GGA-PBEsol run on AlGa3N4 (Pm-3m) finished: calculated density = 6.629 g/cm^3, nearest-neighbor distance averaged over all atoms = 2.091 angstrom, cell length a = 4.183 angstrom, average bond length from Al to its 6 closest atoms = 2.091 angstrom, average bond length from Ga to its 6 closest atoms = 2.091 angstrom
GGA-PBE run on SiGeN2O (P21) finished: calculated density = 3.646 g/cm^3, nearest-neighbor distance averaged over all atoms = 1.707 angstrom, cell length a = 5.411 angstrom, b-axis length = 5.028 angstrom, unit-cell parameter c = 5.425 angstrom, cell angle beta (conventional cell) = 116.7 deg
GGA-PBEsol run on Y4Al2SnPbSi4 (P-1) finished: calculated density = 5.603 g/cm^3, nearest-neighbor distance averaged over all atoms = 2.768 angstrom, cell length a = 5.473 angstrom, b-axis length = 7.271 angstrom, unit-cell parameter c = 7.283 angstrom, average bond length from Sn to its 12 closest atoms = 3.098 angstrom
r²SCAN run on monoclinic C2Hf3N6Zr5 (Pm) finished: calculated density = 9.423 g/cm^3, nearest-neighbor distance averaged over all atoms = 2.272 angstrom, cell length a = 5.628 angstrom, b-axis length = 3.249 angstrom, unit-cell parameter c = 10.76 angstrom, cell angle beta (conventional cell) = 100.1 deg
GGA-PBEsol run on monoclinic O4SiSn (P2) finished: calculated density = 3.927 g/cm^3, nearest-neighbor distance averaged over all atoms = 1.714 angstrom, cell length a = 5.751 angstrom, b-axis length = 4.994 angstrom, unit-cell parameter c = 9.314 angstrom, cell angle beta (conventional cell) = 91.69 deg
r²SCAN run on orthorhombic BiLi9Sb2 (Immm) finished: calculated density = 3.973 g/cm^3, nearest-neighbor distance averaged over all atoms = 2.841 angstrom, cell length a = 4.669 angstrom, b-axis length = 6.585 angstrom, unit-cell parameter c = 14.00 angstrom, average bond length from Bi to its 8 closest atoms = 2.886 angstrom
GGA-PBE run on monoclinic AlN3Sc2 (C2/m) finished: calculated density = 4.162 g/cm^3, nearest-neighbor distance averaged over all atoms = 2.142 angstrom, cell length a = 16.07 angstrom, b-axis length = 3.097 angstrom, unit-cell parameter c = 5.395 angstrom, cell angle beta (conventional cell) = 109.2 deg
GGA-PBEsol run on BaSrNbTiO6 (P4/nmm) finished: calculated density = 6.019 g/cm^3, nearest-neighbor distance averaged over all atoms = 2.143 angstrom, cell length a = 5.648 angstrom, unit-cell parameter c = 7.986 angstrom, average bond length from Nb to its 6 closest atoms = 2.000 angstrom
GGA-PBEsol run on rhombohedral Cd2GeO6Si (R-3) finished: calculated density = 7.135 g/cm^3, nearest-neighbor distance averaged over all atoms = 1.906 angstrom, cell length a = 5.177 angstrom, unit-cell parameter c = 12.68 angstrom, average bond length from Cd to its 3 closest atoms = 2.194 angstrom
GGA-PBE run on tetragonal Ge3O8Si (P-4m2) finished: calculated density = 2.559 g/cm^3, nearest-neighbor distance averaged over all atoms = 1.682 angstrom, cell length a = 5.550 angstrom, unit-cell parameter c = 7.877 angstrom, average bond length from Si to its 4 closest atoms = 1.622 angstrom, average bond length from Ge to its 4 closest atoms = 1.728 angstrom
rVV10 run on trigonal Ge2Sb2Se5 (P-3m1) finished: calculated density = 5.512 g/cm^3, nearest-neighbor distance averaged over all atoms = 2.854 angstrom, cell length a = 4.094 angstrom, unit-cell parameter c = 16.27 angstrom, average bond length from Sb to its 6 closest atoms = 2.952 angstrom
GGA-PBEsol run on CuAu-ordered GaInSb2 finished: calculated density = 5.630 g/cm^3, nearest-neighbor distance averaged over all atoms = 2.707 angstrom, average bond length from In to its 4 closest atoms = 2.801 angstrom, average bond length from Ga to its 4 closest atoms = 2.675 angstrom
GGA-PBEsol run on monoclinic Ag2Co3CuIr6 (Pm) finished: calculated density = 16.66 g/cm^3, nearest-neighbor distance averaged over all atoms = 2.562 angstrom, cell length a = 6.267 angstrom, b-axis length = 2.696 angstrom, unit-cell parameter c = 9.841 angstrom, cell angle beta (conventional cell) = 105.3 deg
GGA-PBEsol run on L10 PdPt finished: calculated density = 16.99 g/cm^3, nearest-neighbor distance averaged over all atoms = 2.752 angstrom, average bond length from Pt to its 12 closest atoms = 2.752 angstrom, average bond length from Pd to its 12 closest atoms = 2.752 angstrom
GGA-PBE run on cubic OS3Zn4 (P-43m) finished: calculated density = 4.310 g/cm^3, nearest-neighbor distance averaged over all atoms = 2.176 angstrom, cell length a = 5.241 angstrom, average bond length from O to its 4 closest atoms = 2.077 angstrom, average bond length from S to its 4 closest atoms = 2.341 angstrom
rev-vdW-DF2 run on TlInAl2Br8 (P-1) finished: calculated density = 4.724 g/cm^3, nearest-neighbor distance averaged over all atoms = 2.635 angstrom, cell length a = 6.417 angstrom, b-axis length = 7.588 angstrom, unit-cell parameter c = 8.207 angstrom, average bond length from Tl to its 6 closest atoms = 3.332 angstrom